WMo2Cr (F-43m) by r2SCAN-L (remark: doubtful) -> maximum atom-resolved spin moment 0.419 μB
WTi2SiC4 (Pm), neutral silicon self-interstitial, 32-atom cell, from the pure elements by DFT-PBEsol -> E_f 0.40 eV
HfNbTi3C5 (R3m), substitutional tungsten on the titanium site (site 3 of 3), 1 in 12 by DFT (r2SCAN) -> substitutional energy 1.78 eV
MgZr2Sn (I4/mmm), neutral antisite magnesium on the tin sublattice, 36-atom cell by DFT (r2SCAN) -> N(E) within ~0.4 eV of EF 0.695 states/eV per atom
Ba4SbTe2Br (I4/mmm), (100) facet, 10.3 Å film by hybrid DFT (HSE06) -> conduction band minimum below the vacuum level 2.20 eV
Sc3CAs (Cmcm), (100) facet, 3.5 Å film by r2SCAN+SOC -> work function Φ 2.97 eV
Pd2Ni6N, slab cut parallel to the (111) plane, about 8 Å thick (on the ordered crystal's own axes), with V for the outermost Ni by DFT-PBEsol -> N(E) within ~0.2 eV of EF 1.240 states/eV per atom
MgCdZn2S4 (I-42m), Cl substituting for S, 1 in 20 by r2SCAN+D3(BJ) -> substitutional energy 1.56 eV